Simulation summary

LaCu2Si2 (I4/mmm), Zn substituting for Cu, 1 in 10 | DFT-r2SCAN | density of electronic states g(E) within roughly 0.4 eV on either side of the Fermi level: 0.228 states/eV per atom
ordered Hf$_{0.5}$Zr$_{0.5}$O$_2$ (P2$_1$/c), (001)-oriented surface, slab thickness = 10.7 Å | DFT-PBE | EA: 2.94 eV
In$_2$Ga$_2$SSe$_3$ (P3m1) | PET-OMAD-S+D3(BJ) (machine-learned potential) | average volume per atom: 24.4 A^3/atom
InAlPAs (R3m), neutral P-on-In antisite, 28-atom cell, from the pure elements | DFT-PBEsol (remark: doubtful: it includes the strain energy of another functional's geometry) | formation enthalpy: 1.65 eV
TaMoSe$_2$Te$_2$ (P3m1), Bi$_{Te}$ (next to 3 Mo), 25% Bi-doped, under +1.2% (0001) epitaxial strain | rev-vdW-DF2 | lattice parameter along the a axis: 3.531 Å | lattice parameter c: 13.46 Å | average of the 3 shortest interatomic distances from the doping site: 2.974 Å | relative change in volume per atom: 0.120 %
HfMoSi (Pnma), (010)-oriented surface, slab thickness = 5.2 Å | DFT-PBE | electron work function: 3.63 eV
Pt$_3$Pd$_2$ (C2/m) | DFT-PBEsol | minimum interatomic distance: 2.734 Å
SiGeN2O (P21) | DFT-r2SCAN | bulk elastic modulus: 103 GPa
Zn3SeTe2 (P3m1) | DFT-r2SCAN | lattice parameter along the a axis: 4.223 Å | lattice parameter c: 10.32 Å
Cr2TaNbO8 (C222) | DFT-r2SCAN (remark: doubtful: it includes the strain energy of another functional's geometry) | ΔH$_{mix}$ relative to CrNbO$_4$ (I$\bar{4}$m2) and CrTaO$_4$ (I$\bar{4}$m2): 0.272 meV per atom
Fe$_5$Ni (R$\bar{3}$m) | MEAM (force field) | modulus of rigidity (Hill average): 25.85 GPa | Young's modulus (Voigt–Reuss–Hill average): 73.01 GPa | elastic modulus C$_{11}$: 176.6 GPa | elastic modulus C$_{12}$: 118.3 GPa | elastic modulus C$_{13}$: 119.1 GPa | elastic modulus C$_{33}$: 180.2 GPa
Al$_6$SbAs$_5$ (P31m), (10$\bar{1}$0)-oriented surface, slab thickness = 6.1 Å | DFT-PBE (remark: doubtful: it includes the strain energy of another functional's geometry) | surface energy γ: 0.69 J m-2
Ag$_3$Cu$_3$AlSn (Pm), V$_{Al}^{0}$, 32 atoms per supercell, pure elements as reference | DFT-PBE | formation enthalpy: 1.57 eV
orthorhombic MnCoSi, (010)-oriented surface, slab thickness = 7.2 Å | DFT (LDA) | total magnetic moment per atom: 1.20 μB/atom
Mn$_2$IrCoGe$_2$ (P$\bar{6}$m2), (11$\bar{2}$0)-oriented surface, slab thickness = 8.3 Å | SevenNet-l3i5 (machine-learned potential) | surface energy γ: 1.47 J m-2
ordered Mg$_{0.5}$Cd$_{0.5}$I$_2$, sheet | DFT-PBE | EA: 4.08 eV
KLiMnO2 (C2/m), neutral O vacancy (5-fold site), 30-atom cell, from the pure elements | RPBE (remark: doubtful: it includes the strain energy of another functional's geometry) | formation enthalpy: 5.13 eV
Zn$_5$HgSe$_2$Te$_4$ (P3m1), Sb$_{Te}$ (site 3 of 4), 25% Sb-doped | PBEsol+U (remark: doubtful) | M$_{tot}$ per cell: 0.143 μ_B | maximum local spin moment: 0.067 μ_B
WMoSe$_2$Te$_2$ (P3m1), Nb$_{W}$, on 1 of 4 sublattice sites | rev-vdW-DF2 | ΔE$_{sub}$: -1.12 eV
rhombohedral InGaAl2O6 (R3), neutral In_{Al} (site 1 of 2), 40-atom cell | DFT-PBEsol | computed maximum gap around the Fermi energy: 3.056 eV | computed occupied-unoccupied gap: 3.056 eV
Y2Ge2O7 (C2/m), Hf substituting for Y, 1 in 6 | PW91 | computed maximum gap around the Fermi energy: 3.787 eV | computed occupied-unoccupied gap: 0.000 eV
ordered SnTe$_{0.75}$Se$_{0.25}$ (Pm$\bar{3}$m) | DFT-PBE | average volume per atom: 31.7 A^3/atom
TiBiSc2O6 (R3) | DFT-PBEsol | average volume per atom: 12.3 A^3/atom
Al$_3$NPSb (Cm), (010)-oriented surface, slab thickness = 5.4 Å | DFT-PBEsol | EA: 4.74 eV
Zn5SSe4 (I-4m2) | Stillinger-Weber (force field) | elastic modulus C$_{44}$: 35.42 GPa | Poisson's ratio (Voigt–Reuss–Hill average): 0.314 | isotropic aggregate V$_P$: 4.672 km/s | S-wave velocity of the polycrystalline material: 2.435 km/s | θ$_D$ from the mean sound velocity: 288.5 K
Ga$_2$AlAs$_2$Sb (Cm), (010)-oriented surface, slab thickness = 4.2 Å | PBEsol+D3 | EA: 3.59 eV
rock-salt HfC (Fm$\bar{3}$m), (110)-oriented surface, slab thickness = 4.8 Å | DFT (LDA) | surface energy γ: 4.19 J m-2 [lab value: HfC (phase not stated): mean surface energy 1.825 J/m² (1773 K, multiphase equilibrium)]
delta-AuSn (P63/mmc), (10-10) surface, 3.8 Å film | DFT-PBE | average nearest-neighbor distance ⟨d$_{NN}$⟩: 2.796 Å | slab thickness d between the centres of the outermost atoms: 1.942 Å | minimum interatomic distance: 2.796 Å
Ru$_2$Al$_3$ (I4/mmm) | DFT-PBE | density of electronic states g(E) within roughly 0.4 eV on either side of the Fermi level: 0.324 states/eV per atom
CoCuSi$_2$, (010) film, ≈11-Å-thick layer with the outermost Cu substituted by Ag, indices in the ordered crystal's lattice basis | DFT-r2SCAN | electron work function: 3.54 eV
orthorhombic PtSi, (001)-oriented surface, slab thickness = 14.8 Å | DFT-PBEsol | surface energy γ: 1.72 J m-2
ordered AlP$_{0.5}$As$_{0.5}$ (R3m), (11$\bar{2}$0)-oriented surface, slab thickness = 9.9 Å | DFT-PBE | EA: 4.58 eV